First-principles data

r2SCAN+D3(BJ)-ATM+SOC predicts that LiNbOsSn(110) (space group F4̄3m) (slab thickness = 6.7 Å) has a vacuum work function of 3.95 eV.
r2SCAN meta-GGA predicts that V₃Ru₄Ni(100) (space group I4/mmm) (slab thickness = 8.4 Å) has a vacuum work function of 4.82 eV.
DFT (PBEsol) predicts that the (0001) surface of MoPd2 (space group R-3m) (13.5 Å film) has a vacuum work function of 4.34 eV.
DFT (PBEsol) gives the (100) surface of La2Sc2Sb2P (space group I4/mmm) (9.6 Å film) a vacuum work function of 3.29 eV.